Simulation summary

Crystal  Case  Method  Remark  log10 of the reactive sticking coefficient at 300 °C, neglecting site blocking by the layer
reaction Ru(C6H6)(chd)* → Ru(chd)* + C6H6* on Ru(10-15) precovered with 5.9 O per nm²  1.69 nm² cell, chd: 1,3-cyclohexadiene  harmonic transition-state theory on rev-vdW-DF2  this method missed its lab check on clean surfaces' barriers; the layer rearranges into a higher form than its reference, and a lower one may exist; the search may have missed a lower arrangement of the layer; may be too fast, as any rise to the separated fragments isn't counted  0.0